First-principles data

| crystal | space group | case | functional | remark | result |
|---|---|---|---|---|---|
| ferroelectric LiNbO3 | R3c | K on Li's site | r²SCAN with HSE06 band edges | the carriers may be the host's own; a charge may not be stable | 0–0 transition energy for electron capture starting from charge state +4 3.35 eV; E_rel (e⁻ capture at q = +4) 2.45 eV |
| Cl-terminated Si0.5Ge0.5(100)-(2×1) (one Cl per dimer atom) | - | C atom (in C2H5; bonded to 3 H and C) of reacted AlEt3 (split into C4H10AlCl (with Cl from the slab, with no bond to the surface) and C2H5 (on Si)), adsorbate coverage of 0.82 per nm² | HSE06 ΔSCF on r²SCAN+rVV10 geometries | not checked against measurements; one random arrangement of the alloy; other products may be lower | EB(C 1s) − EB(C 1s of C bonded to 3 H and C in gaseous AlEt3) -0.60 eV |
| vacant O site near the boundary between non-crystalline La2O3 and non-crystalline HfO2 | - | 0.5 Å into the amorphous La2O3 from interface 1, total charge 0, reaction: the O vacancy + H2 → 2 H on its cations | DFT-r2SCAN | one path at one site in one model; the start was held apart, and is no minimum; the H2 is bound to the site; a doubtful saddle; no saddle lies above both ends; only H's modes are counted; not checked against measurements | ZPE(TS) − ZPE(initial state), H isotope 0.000 eV; ΔE_ZPE‡ (forward, D) 0.000 eV; ΔZPE‡_rev (H) 0.012 eV; ΔZPE of the reverse barrier with deuterium 0.008 eV; zero-point vibrational energy (ZPVE) correction to the energy of reaction, with H -0.012 eV; zero-point energy contribution to ΔE of reaction, with deuterium -0.008 eV |
| indium zinc oxide (amorphous, 1 In per 3 Zn) | - | O atom (neighbours Zn at 1.90 Å (which has 4 O), Zn at 2.02 Å (4 O), Zn at 2.04 Å (4 O), In at 2.07 Å (5 O); 2.38 Å from the defect) at an O vacancy (charge +2; the missing O was bonded to 2 In and 2 Zn; nearest metals Zn at 2.3 Å, Zn at 2.4 Å, In at 2.5 Å, In at 2.6 Å and Zn at 2.9 Å), 1 eV smearing, energy calibration from the experimental ZnO peak position | r²SCAN with a full core hole | not checked against measurements; a learned potential made the glass | X-ray absorption cross-section σ at O K-edge peak 1 of 3 0.83 Mb; maximum cross-section σ_max of O K-edge absorption peak 2 of 3 0.74 Mb; O K-edge absorption cross section at the 3rd of 3 peaks 0.92 Mb |
| ruthenium monoaluminide | Pm-3m | one excess Al atom, kick-out configuration on an Ru site | RPBE + dilute-defect thermodynamics | not checked against measurements; may not be converged with the cell's size; may depend on the cell's size | low-temperature effective formation energy at exact stoichiometry 5.21 eV |
| zirconium(IV) silicate | I4_1/amd | Al(Si)-V(O) complex, charge state +1 | DFT-r2SCAN | - | Bader charge of one O atom 1.7 Å from the defect center -1.47 e; O Bader charge (mean of 2 atoms, 1.9 Å from defect centre) -1.42 e; Bader charge of one Zr atom 2.8 Å from the defect center 2.74 e; O Bader charge (mean of 2 atoms, 3.0 Å from defect centre) -1.48 e; Bader charge of one O atom 3.2 Å from the defect center -1.59 e; Bader charge of one Zr atom 3.3 Å from the defect center 2.73 e |
| hydrogenated amorphous silicon carbon nitride (SiCN:H) with 21 at.% H (model composition Si46N32C26H28) | - | reaction Si-C + HCl → Si-Cl + H-C of one molecule with one Si-C bond, at one 1.96 Å bond picked for a low transition state and as typical, with the attacked Si bonded to 2 N and 2 C, and the leaving C to 1 H and 3 Si at angles of 106°, 114° and 120° to the bond | r²SCAN+rVV10 | the glass is a bond-switching model; this glass's gap and easiest reactions may be those of defects | change in zero-point energy on forming the prereaction complex from the gas-phase molecule and the empty glass 0.05 eV; transition-state ΔZPE with respect to the free molecule and the bare glass -0.04 eV; zero-point vibrational energy correction to the reaction energy (isolated molecule and bare glass as reactants) 0.18 eV |
| TiN(111) slab capped by a complete layer of NH in place of the next N plane | - | F atom (in F5W; bonded to W; accepting 2 H bonds from N; one of 4 alike) of the adsorbed product of the step N-H* + WF6 → N-WF5* + HF, adsorbate coverage of 1.08 per nm² | r²SCAN ΔSCF on r²SCAN+rVV10 geometries | its lab check passed, but had no case like this; an idealized termination; the product may have lower forms | F 1s core-level binding energy relative to EF (calibrated against one experimental peak) 684.93 eV |